crystal, space group, functional, result
CsLiPbSe2, C2/m, r²SCAN, non-SOC r2SCAN band gap 1.91 eV
palladium(IV) chloride (PdCl4), C2/c, HSE, calculated electronic band gap 1.8 eV
La2Pt4AgGa3, P-4m2, r²SCAN, real permittivity ε′ at 633 nm -4.5; Im(ε) at 633 nm 13
Na2Mg(SO4)2·4H2O, P21/c, r²SCAN, V_zz(Na) -0.65 ×10²¹ V/m²; sodium electric field gradient (EFG) asymmetry parameter 0.23; Na quadrupolar coupling magnitude 1.65 MHz; position of the highest-frequency peak in the sodium NQR spectrum 0.830 MHz; V_zz(Mg) -0.65 ×10²¹ V/m²; magnesium electric field gradient (EFG) asymmetry parameter 0.25
Br4SrZn, I41/a, r²SCAN+rVV10, density-of-states mass of conduction electrons 0.35 m₀; effective conduction band density of states (300 K) 5.1e+18 cm⁻³; CB1–CB2 separation 1.49 eV; hole mass 2.6 m₀; DOS effective mass m*_DOS (holes) 5.1 m₀; effective valence band density of states (300 K) 2.9e+20 cm⁻³
Pb3(XeF2)11(PF6)6, C2/m, r²SCAN+rVV10, hole effective mass along the a axis 3.6 m₀; hole effective mass along [010] 5.7 m₀; effective hole mass along the ab-plane normal 45 m₀
Ag3Ba2In6, P-62m, r²SCAN, PDOS(E_F) of barium 5d orbitals per eV per atom of Ba 0.43; PDOS(E_F) of silver 4d orbitals per eV per atom of Ag 0.044; PDOS(E_F) of indium 5s orbitals per eV per atom of In 0.052; PDOS(E_F) of indium 5p orbitals per eV per atom of In 0.46
B2RuW2, Immm, r²SCAN, mean Bader charge on tungsten atoms 0.91 e; mean Bader charge on ruthenium atoms -0.48 e; mean Bader charge on boron atoms -0.67 e